| crystal | space group | system | functional | remark | result | experimental value |
|---|---|---|---|---|---|---|
| Cu₂In₂SnSb | R3m | - | DFT-LDA | doubtful | density of states within about 0.2 eV of the Fermi level 0.315 states/eV per atom | - |
| Ag3HfF7 | Cm | +2.4% uniaxial strain along [100] | r2SCAN meta-GGA | - | lattice constant a 7.899 Å; lattice constant b 7.409 Å; lattice constant c 6.269 Å; density 6.700 g/cm³; mean distance to the nearest neighbour 2.132 Å; shortest distance from Ag to its first shell of neighbours 2.318 Å | - |
| Bi₃SbSe₂Te₄ | Pm | -2% biaxial strain in the (010) plane | HSE06+D3 | - | lattice constant a 7.240 Å; lattice constant b 4.300 Å; lattice constant c 10.29 Å; density 7.558 g/cm³; mean distance to the nearest neighbour 2.983 Å; shortest distance from Se to its first shell of neighbours 3.002 Å | - |
| antimony(III) sulfide (Sb₂S₃) | P2₁/m | - | r2SCAN+D4 | - | mean electron mass 0.32 electron masses | - |
| W4S7Te | P3m1 | - | r2SCAN+D3(BJ) | - | elastic constant C33 54.80 GPa; elastic constant C44 17.30 GPa; Poisson's ratio (Hill average) 0.207 | - |
| Sr₃MnN₃ | P6₃/m | +0.5% biaxial strain in the (0001) plane | DFT (PBEsol) | doubtful | spin polarisation near the Fermi level 54.43 % | - |
| FeV2S6 | C2/m | - | rev-vdW-DF2 | - | mean distance from the Fe site to its 6 nearest neighbours 2.294 Å | - |
| C21H12OSe2 | P2/c | - | r2SCAN+D3(BJ) | doubtful: the cells may differ in a second way, such as a distortion that only some of them made, so their differences needn't come from the stated change | computed smallest direct gap 1.051 eV | - |
| NaSeO4 | P-1 | - | optB88-vdW | doubtful: it relaxed to a cell whose proportions differ from the given one's by over 8% | energy of formation -0.9 eV per atom | - |
| hexagonal GST-225 | - | +4.5% shear strain between [1-100] and [0001] | LDA+SOC | - | computed band gap 0.0 eV | unstrained Ge2Sb2Te5 (hexagonal, P-3m1): optical gap 0.5 eV |
| WIr₂Co | I4/mmm | - | SCAN | - | computed band gap 0.0 eV | - |
| KMg4As3 | R-3m | - | MACE-MPA-0 (machine-learned potential) | without LO-TO splitting | top optical phonon 320 cm⁻¹ | - |